We ran LDA on MnCaO2 in P4/mmm, No. 123 (remark: not the ground state) and found that its DOS near EF (about ±0.2 eV) is 0.353 states/eV per atom, its Fermi velocity averaged over the Fermi surface is 2.494 10⁵ m/s, its spin polarization near the Fermi level is -59.36 % and its maximum site-projected spin moment is 3.002 μ_B.
We ran r2SCAN+D3(BJ) on C3H9ClSi in P2_1/m, No. 11 (+2% biaxial strain parallel to (100)) and found that its strain energy is 0.397 meV atom⁻¹ and its ⟨σ∥⟩ (tension positive) is 0.268 GPa.
We ran AM05 on VBaO2H in P4/mmm, No. 123 and found that its DOS near EF (about ±0.4 eV) is 0.522 states/eV per atom and its maximum site-projected spin moment is 1.320 μ_B.
We ran WC on LuInC3N6 in R3 and found that its theoretical Eg (direct) is 2.920 eV.
We ran GGA-PBEsol on Cr6Fe7 in R-3m, No. 166 (+1% biaxial strain parallel to (0001)) (remark: doubtful) and found that its strain perpendicular to the (0001) plane is -0.600 %.
When C6H3Cl3 in C2/c (-0.8% biaxial strain in the (001) plane) is calculated with r2SCAN+D3(BJ), the electron band mass is 3.75 mₑ.
We ran GGA-PBEsol on ZnAl2Fe9 in P-3m1, No. 164 and found that its wavenumber of the lowest-lying optical phonon at the Brillouin zone centre (negative if imaginary) is 128.7 1/cm.
We ran PET-MAD-S 1.6 (machine-learned potential) on Zn4Mg3Se7 in R3m, No. 160 and found that its wavenumber of the lowest-lying optical phonon at the Brillouin zone centre (negative if imaginary) is 27.52 1/cm.